DFT results

Pd₅Au₄Ag₂ [#2], (100)-oriented surface, 9.5 Å slab by HSE => average DOS within approximately ±0.2 eV of the Fermi level 0.274 states/eV per atom
CrRh3, (100) film, about 8 Å thick, with Pt for the outermost Cr by r²SCAN => E_vac − EF 5.2 eV
Ta3Mo5 [I4mm], (100) surface, 6.7 Å film by HSE => average DOS within approximately ±0.2 eV of the Fermi level 0.779 states/eV per atom
Pb₇Bi₄Se₁₃ [#2], neutral antisite selenium on the bismuth sublattice (site 1 of 2), 48-atom supercell by r2SCAN+rVV10 (remark: doubtful) => net spin magnetic moment per cell 0.111 Bohr magnetons, highest spin moment of any atom 0.027 Bohr magnetons
Ba2Mg4Sn3Bi [P-4m2], neutral Mg vacancy (site 2 of 3), 30-atom cell by HSE (remark: doubtful) => average DOS within approximately ±0.4 eV of the Fermi level 0.268 states/eV per atom
Sr5N2S2 [C2/m], (010) surface, 4.9 Å film by GGA-PBEsol => mean nearest-neighbour distance 2.559 Å, film thickness t from the outermost nuclear positions 3.018 Å, shortest interatomic contact 2.414 Å
SrSn₂O₃ [#63] by GGA-PBEsol => ΔEf -1.9 eV per atom
Sn₅Se₆ [#12] by LDA (remark: doubtful: it includes the strain energy of another functional's geometry) => ΔEf -0.4 eV per atom
Ca12Sn2SiGeO4 [Pmm2] by HSE => volume per atom 22 Å³ per atom
MgIrZn [#107], (110)-oriented surface, 17.8 Å slab by HSE => average DOS within approximately ±0.2 eV of the Fermi level 0.283 states/eV per atom
InAl₃Sb₃As [#1] by HSE => orientationally averaged effective hole mass (harmonic average) 0.195 m₀, ΔH_mix relative to InAl₃Sb₄ (Cm) and InAl₃As₄ (Cm) 18.70 meV/atom
CaIrO3-type MgSiO₃ by HSE => calculated largest spacing between adjacent energy levels near the Fermi level 6.919 eV, calculated electronic gap between occupied and empty levels 6.919 eV [observed: MgSiO3 (enstatite, Pbca): band gap 8.8 eV (300 K, normal-incidence specular reflectance)]